Computed values

Formula	Space group	System	Functional	Remark	Surface energy [J/m²]	lab value
wurtzite CdO	P63mc	(10-10) surface, 6.3 Å film	r²SCAN	-	0.86	CdO (Fm-3m): mean surface energy 0.5 J/m² (rough surface enthalpy from heat of dissolution of powder, heat of solution calorimetry)
ZrGe	#225	(001) face, 5.4 Å film	GGA-PBEsol	-	1.14	-
NiPt	#166	(11-20) face, 6.7 Å film	SevenNet-0 (machine-learned potential)	-	2.04	-
Ru	-	(10-10) face, 14.1 Å film	PW91	doubtful: it includes the strain energy of another functional's geometry	2.97	-
Ni3AgZn4	#65	(010) face, 18.0 Å film	GGA-PBEsol	-	1.99	-
GaVC2	P63mc	(11-20) surface, 6.6 Å film	PET-MAD-S 1.6 (machine-learned potential)	-	1.92	-
GeO2	#141	(001) face, 9.1 Å film	GGA-PBE	-	1.76	-
ordered Pt2Ge0.5Si0.5	#12	(010) face, 8.0 Å film	PBE+rVV10L	doubtful: it includes the strain energy of another functional's geometry	1.72	-